First-principles data

When CsIO₃ in R3m, No. 160 is calculated with r²SCAN, the electron Fröhlich parameter αe is 3.08, the electron polaron stabilization energy is 93 meV, the m*_pol (electron) is 1.3 m_0, the hole Fröhlich parameter αh is 3.99, the polaronic binding energy of a hole is 123 meV and the h⁺ polaron eff. mass is 3.0 m_0.
When InBiSe₃ in Cmc2₁, No. 36 is calculated with r²SCAN, the powder d_eff is 19.4 pm/V, the maximum second-order NLO coefficient d for co-polarized fundamental and SH waves is 33.2 pm/V and the Miller δ is 0.024 pm/V.
We ran r²SCAN on In₂RhLi in Fm3̄m, No. 225 and found that its energy below which phonons contribute half of the electrical resistivity at 77 K is 9.4 meV.
When holes in In4SeS5 in Pmmn is calculated with HSE06 + SOC, the thermoelectric power (TEP) at 600 K with doping of 1e+18 per cubic centimetre is 653 μV K⁻¹, the thermoelectric power (TEP) at 600 K with doping of 1e+19 per cubic centimetre is 456 μV K⁻¹, the thermoelectric power (TEP) at 600 K with doping of 1e+20 per cubic centimetre is 264 μV K⁻¹ and the thermoelectric power (TEP) at 600 K with doping of 1e+21 per cubic centimetre is 109 μV K⁻¹.
We ran r2SCAN + SOC on holes in monoclinic RbH2PO4 in P21/m (remark: The holes are so heavy that they may hop rather than move in bands, which the calculation assumes) and found that its thermoelectric power (TEP) at 600 K with doping of 1e+18 per cubic centimetre is 774 μV K⁻¹, its thermoelectric power (TEP) at 600 K with doping of 1e+19 per cubic centimetre is 576 μV K⁻¹, its thermoelectric power (TEP) at 600 K with doping of 1e+20 per cubic centimetre is 378 μV K⁻¹ and its thermoelectric power (TEP) at 600 K with doping of 1e+21 per cubic centimetre is 182 μV K⁻¹.
When electrons in CdBe4Te5 in I-4m2 is calculated with HSE06 + SOC, the peak τ-scaled power factor σS²/τ at 300 K is 11 ×10¹⁰ W/(m K² s), the peak τ-scaled power factor σS²/τ at 600 K is 31 ×10¹⁰ W/(m K² s) and the peak τ-scaled power factor σS²/τ at 900 K is 52 ×10¹⁰ W/(m K² s).
When BiLa₂O₅ in P2₁/c, No. 14 is calculated with r2SCAN + SOC (remark: The undoped crystal's own electrons and holes change the coefficient by 10 μV/K or more up to 10²⁰ per cm³ at 300 K, up to 10²⁰ at 600 K and up to 10²¹ at 900 K, and the second set's often at heavier doping and lower temperature too. Those values, of which some even have their sign reversed, hang on the gap, and on giving electrons and holes the same relaxation time. r2SCAN usually makes a gap too narrow. HSE06 gives these bands a gap of 0.11 eV), the Seebeck coefficient α without doping (third most conductive axis, T = 300 K) is 71 μV K⁻¹, the Seebeck coefficient α without doping (third most conductive axis, T = 600 K) is 97 μV K⁻¹ and the Seebeck coefficient α without doping (third most conductive axis, T = 900 K) is 86 μV K⁻¹.
When Mg₄SrBa₃F₁₆ in Cm, No. 8 is calculated with r²SCAN (remark: signs depend on the cell's orientation), the piezoelectric matrix element d11 (strain-charge form) is 12.8 pC/N, the piezoelectric matrix element d12 (strain-charge form) is 5.6 pC/N, the piezoelectric matrix element d13 (strain-charge form) is -20.7 pC/N, the piezoelectric matrix element d15 (strain-charge form) is 5.6 pC/N, the piezoelectric matrix element d24 (strain-charge form) is 1.1 pC/N and the piezoelectric matrix element d26 (strain-charge form) is 2.6 pC/N.
We ran r2SCAN + SOC on mobile electrons in AlGaMgSe₄ in I4̄, No. 82 and found that its max. power factor/τ (Seebeck magnitude ≥ 100 μV/K, T = 300 K) is 3.0 ×10¹⁰ W/(m K² s).
We ran r2SCAN + SOC on mobile electrons in GaSb (remark: The undoped crystal's own electrons and holes change the coefficient by 10 μV/K or more up to 10¹⁸ per cm³ at 600 K and up to 10¹⁹ at 900 K, and the second set's often at heavier doping and lower temperature too. Those values hang on the gap, and on giving electrons and holes the same relaxation time. r2SCAN usually makes a gap too narrow. HSE06 gives these bands a gap of 0.66 eV) and found that its thermoelectric power (TEP) at 600 K with doping of 1e+18 per cubic centimetre is -361 μV K⁻¹, its thermoelectric power (TEP) at 600 K with doping of 1e+19 per cubic centimetre is -266 μV K⁻¹ and its thermoelectric power (TEP) at 600 K with doping of 1e+20 per cubic centimetre is -140 μV K⁻¹.
We ran r²SCAN on CrAl₃Mg₂S₈ in R3̄m, No. 166 (300 K) and found that its wavenumber below which vibrational modes carry 50% of the heat current is 69 1/cm and its wavenumber below which vibrational modes carry 90% of the heat current is 211 1/cm.
When electrons in SrCuTaS4 in P21/m is calculated with HSE06 + SOC, the thermoelectric power (TEP) at 600 K with doping of 1e+18 per cubic centimetre is -740 μV K⁻¹, the thermoelectric power (TEP) at 600 K with doping of 1e+19 per cubic centimetre is -542 μV K⁻¹, the thermoelectric power (TEP) at 600 K with doping of 1e+20 per cubic centimetre is -345 μV K⁻¹ and the thermoelectric power (TEP) at 600 K with doping of 1e+21 per cubic centimetre is -156 μV K⁻¹.
We ran r2SCAN + SOC on mobile holes (h⁺) in WZnMg₂N₄ in I4̄2m, No. 121 and found that its thermoelectric power (TEP) at 300 K with doping of 1e+18 per cubic centimetre is 666 μV K⁻¹, its thermoelectric power (TEP) at 300 K with doping of 1e+19 per cubic centimetre is 469 μV K⁻¹, its thermoelectric power (TEP) at 300 K with doping of 1e+20 per cubic centimetre is 282 μV K⁻¹ and its thermoelectric power (TEP) at 300 K with doping of 1e+21 per cubic centimetre is 124 μV K⁻¹.
We ran HSE06 on mobile electrons in PbFCl-type NdOCl and found that its thermoelectric power (TEP) at 600 K with doping of 1e+18 per cubic centimetre is -496 μV K⁻¹, its thermoelectric power (TEP) at 600 K with doping of 1e+19 per cubic centimetre is -301 μV K⁻¹ and its thermoelectric power (TEP) at 600 K with doping of 1e+20 per cubic centimetre is -126 μV K⁻¹.
When SnSrLi₂S₄ in I4̄2m, No. 121 is calculated with r²SCAN, the maximum thickness-shear electromechanical coupling coefficient k² is 7.6 %, the maximum effective transverse piezoelectric coefficient e31,f is 0.62 C m⁻² and the largest piezoelectric energy harvesting (PEH) figure of merit is 4.0 GPa.
We ran r2SCAN + SOC on electrons in RbLi(NH2)2 in Pnma and found that its peak τ-scaled power factor σS²/τ at 300 K is 2.8 ×10¹⁰ W/(m K² s), its peak τ-scaled power factor σS²/τ at 600 K is 8.1 ×10¹⁰ W/(m K² s) and its peak τ-scaled power factor σS²/τ at 900 K is 14 ×10¹⁰ W/(m K² s).
When VSrOSe₂ in C2/m, No. 12 is calculated with r²SCAN, the atomic volume is 20 Å³ per atom.
When In₄Sb₃Se in I4̄2m, No. 121 is calculated with r²SCAN, the Tc using a Morel–Anderson pseudopotential μ* of 0.10 is 0.47 K and the Tc using a Morel–Anderson pseudopotential μ* of 0.16 is 0.11 K.
When TaCrBa₂O₆ in Fm3̄m, No. 225 (600 K) is calculated with r2SCAN+U, the wavenumber below which vibrational modes carry 50% of the heat current is 79 1/cm and the wavenumber below which vibrational modes carry 90% of the heat current is 305 1/cm.
We ran r²SCAN on Ta₂La₃N₆ in I4/mmm, No. 139 and found that its Tc using a Morel–Anderson pseudopotential μ* of 0.10 is 0.74 K and its Tc using a Morel–Anderson pseudopotential μ* of 0.16 is 0.00 K.
We ran r²SCAN on stannite SnHgCu₂S₄ and found that its thermal pressure coefficient along the a axis at 300 K is 2.1 MPa/K, its thermal pressure slope ∂Pth/∂T along b at 300 K is 2.1 MPa/K and its thermal pressure coefficient along the c axis at 300 K is 1.9 MPa/K.
We ran r2SCAN + SOC on mobile electrons in WYB₄ in Pbam, No. 55 (remark: The undoped crystal's own electrons and holes change the coefficient by 10 μV/K or more up to 10¹⁸ per cm³ at 300 K, up to 10¹⁹ at 600 K and up to 10²⁰ at 900 K, and the second set's often at heavier doping and lower temperature too. Those values hang on the gap, and on giving electrons and holes the same relaxation time. r2SCAN usually makes a gap too narrow. HSE06 gives these bands a gap of 0.44 eV) and found that its thermoelectric power (TEP) at 600 K with doping of 1e+18 per cubic centimetre is -39 μV K⁻¹, its thermoelectric power (TEP) at 600 K with doping of 1e+19 per cubic centimetre is -185 μV K⁻¹, its thermoelectric power (TEP) at 600 K with doping of 1e+20 per cubic centimetre is -280 μV K⁻¹ and its thermoelectric power (TEP) at 600 K with doping of 1e+21 per cubic centimetre is -112 μV K⁻¹.
When Cu2ZnSiSe4 in Pmn21 is calculated with r²SCAN, the rms atomic displacement of copper per Cartesian direction at 298 K is 0.125 Å, the rms atomic displacement of zinc per Cartesian direction at 298 K is 0.114 Å, the rms atomic displacement of silicon per Cartesian direction at 298 K is 0.088 Å and the rms atomic displacement of selenium per Cartesian direction at 298 K is 0.095 Å.
We ran r²SCAN on BaCuSn2 in Cmcm and found that its a-axis plasma energy is 4.7 eV, its plasma energy ħω_p in the b direction is 2.6 eV and its ωp (E ∥ c) is 4.9 eV.